First-principles data

TPSS run on AlGaNP [Pmm2, no. 25], [100] axis strained uniaxially by -1% (remark: doubtful: it includes the strain energy of another functional's geometry) finished: energy difference ΔE with respect to the unstrained lattice = 0.392 meV/atom
TPSS run on ScGe2SbS5, sheet (remark: doubtful) finished: E_vac − E_VBM = 6.50 eV
PW91 run on Al2NP [P3m1], -1.2% uniaxial strain along [1-100] (remark: doubtful: the k-mesh, or the interpolation on it, may be too coarse) finished: frequency of the lowest Γ-point optical mode (negative values denote imaginary frequencies) = 146.7 cm-1
DFT-PBEsol run on CLi6Se [P-6m2, no. 187], under 12 GPa pressure finished: unit-cell edge length a = 3.789 Å, crystallographic density Dx = 2.616 g/cm³, ⟨dNN⟩ = 2.052 Å, minimum first-shell coordination distance d_min of Li = 1.955 Å, maximum distance from Li to its first-shell neighbors = 2.396 Å, (V − V0)/V0 = -19.02 %
DFT-PBEsol run on copper chromium oxide (Cu2CrO4) [C2/c, no. 15] (remark: doubtful: it relaxed to a cell whose proportions differ from the given one's by over 8%) finished: near-Fermi-level density of states (DOS, window half-width ≈ 0.4 eV) = 0.664 states/eV per atom, DOS spin polarization near EF = 52.12 %, maximum local spin moment = 1.903 μB
DFT-PBE run on ordered In0.25Ga0.25Al0.5Sb [Pm, no. 6] finished: mean atomic volume = 31.6 Å3/atom
LDA+U run on chromium(III) chloride (CrCl3), nanosheet finished: directional harmonic mean hole mass ⟨1/mh*⟩⁻¹ = 2.487 m0, maximum local spin moment = 2.909 μB
DFT (LDA) run on CMoNNb [R3m, no. 160], (0001) biaxial strain, ε∥ = -3%, ε⊥ = 0 finished: near-Fermi-level density of states (DOS, window half-width ≈ 0.2 eV) = 0.389 states/eV per atom, average band velocity magnitude at EF = 5.504 10⁵ m/s